DFT results

GGA-PBE run on Hf2Te2H3F (space group Fmmm) finished: density of states N(E) averaged over approximately EF ± 0.4 eV = 0.262 states/eV per atom
SCAN run on GeSi3C3Sn (space group No. 156), Sb_Si defect (next to 3 C), site fraction 1/12 finished: density of states N(E) averaged over approximately EF ± 0.4 eV = 0.159 states/eV per atom
GGA-PBEsol run on FeNi2 (space group No. 139), Co_Fe defect, 11.1% Co substitution finished: density of states N(E) averaged over approximately EF ± 0.4 eV = 1.006 states/eV per atom, spin polarization near EF = -45.00 %, net μ_spin per cell = 33.23 Bohr magnetons, maximum local spin moment = 2.601 Bohr magnetons
GGA-PBE run on CoCuGe2 (space group Pmn21), Pd substituting for Co, 12.5% Pd finished: density of states N(E) averaged over approximately EF ± 0.4 eV = 0.423 states/eV per atom
BLYP run on CrMo3C2N2 (space group No. 164) (remark: doubtful) finished: density of states N(E) averaged over approximately EF ± 0.4 eV = 0.403 states/eV per atom
rev-vdW-DF2 run on TiSnSe2Te2 (space group No. 6) finished: density of states N(E) averaged over approximately EF ± 0.4 eV = 0.508 states/eV per atom
GGA-PBE run on BaPt5 (space group No. 191) (remark: doubtful: the average over energy may be far from the value at the Fermi level itself, and can even change the other way) finished: density of states N(E) averaged over approximately EF ± 0.4 eV = 0.742 states/eV per atom
rSCAN run on fcc magnesium metal finished: density of states N(E) averaged over approximately EF ± 0.4 eV = 0.434 states/eV per atom
GGA-PBEsol run on Co3PtSi4 (space group No. 146), Ni_Si defect (next to 6 Co, 1 Pt and 6 Si), 25% Ni substitution finished: density of states N(E) averaged over approximately EF ± 0.4 eV = 0.935 states/eV per atom, spin polarization near EF = -18.75 %, net μ_spin per cell = 1.116 Bohr magnetons, maximum local spin moment = 0.317 Bohr magnetons
DFT-LDA run on Si7C3Ge4 (space group R3m), neutral Si vacancy (site 4 of 7), 42-atom cell finished: density of states N(E) averaged over approximately EF ± 0.4 eV = 0.155 states/eV per atom
r2SCAN+SOC run on TiWCP (space group R3m), As substituting for P, 1 in 7 finished: density of states N(E) averaged over approximately EF ± 0.4 eV = 0.470 states/eV per atom
GGA-PBEsol run on Au3Cu5Sn8 (space group No. 10) finished: density of states N(E) averaged over approximately EF ± 0.4 eV = 0.345 states/eV per atom
revPBE run on TiCuAl4 (space group No. 119) finished: density of states N(E) averaged over approximately EF ± 0.4 eV = 0.445 states/eV per atom
GGA-PBE run on PdPtSbBi (space group No. 156), neutral Pt_Bi defect, supercell size: 36 atoms (remark: doubtful: the average over energy may be far from the value at the Fermi level itself, and can even change the other way) finished: density of states N(E) averaged over approximately EF ± 0.4 eV = 0.557 states/eV per atom
r²SCAN run on RuNiGe4 (space group No. 166) finished: density of states N(E) averaged over approximately EF ± 0.4 eV = 0.419 states/eV per atom
GGA-PBEsol run on MoCo2 (space group I41/amd), W substituting for Mo, under -1.2% of biaxial strain in the (001) plane, 1 in 8 finished: density of states N(E) averaged over approximately EF ± 0.4 eV = 1.573 states/eV per atom, spin polarization near EF = -12.85 %, net μ_spin per cell = 7.869 Bohr magnetons, maximum local spin moment = 0.457 Bohr magnetons
rev-vdW-DF2 run on IrPtSi2 (space group Pmn21), (100) surface, 7.1 Å film finished: density of states N(E) averaged over approximately EF ± 0.4 eV = 0.460 states/eV per atom
PW91 run on V5B2Si (space group I4/mcm), C substituting for B, 12.5% C finished: density of states N(E) averaged over approximately EF ± 0.4 eV = 0.433 states/eV per atom
r²SCAN run on CuBiOTe (space group P4/nmm), neutral Te vacancy, 32-atom cell finished: density of states N(E) averaged over approximately EF ± 0.4 eV = 0.082 states/eV per atom
GGA-PBE run on CaHgBi (space group No. 216), neutral v_Bi defect, supercell size: 24 atoms finished: density of states N(E) averaged over approximately EF ± 0.4 eV = 0.392 states/eV per atom
r2SCAN+rVV10+SOC run on W2NbS4Se2 (space group Cm), Cl substituting for S (site 3 of 4), 12.5% Cl finished: density of states N(E) averaged over approximately EF ± 0.4 eV = 0.173 states/eV per atom
r2SCAN+rVV10 run on Fe2O3 (space group R-3c), Ni substituting for Fe, 25% Ni finished: density of states N(E) averaged over approximately EF ± 0.4 eV = 0.423 states/eV per atom, spin polarization near EF = -71.61 %, net μ_spin per cell = 5.998 Bohr magnetons, maximum local spin moment = 1.528 Bohr magnetons
PBE+D3(BJ) run on Bi2InSbTe6 (space group Cm), neutral Te-on-Bi antisite (site 1 of 2), 30-atom cell finished: density of states N(E) averaged over approximately EF ± 0.4 eV = 0.243 states/eV per atom
WC run on HfTa2ZrSi4 (space group Pmm2), neutral Ta-on-Zr antisite, 32-atom cell finished: density of states N(E) averaged over approximately EF ± 0.4 eV = 0.476 states/eV per atom